Computed values

formula	symmetry	system	functional	calculated Eg (direct) [eV]
rhombohedral AsIn₂P	R3m, no. 160	(112̄0) surface, 4.3 Å thick layer	DFT (PBE)	1.681
monoclinic Al₄As₂PSb	Cm, no. 8	(0 1 0) surface, 10.2 Å thick layer	DFT-LDA	0.852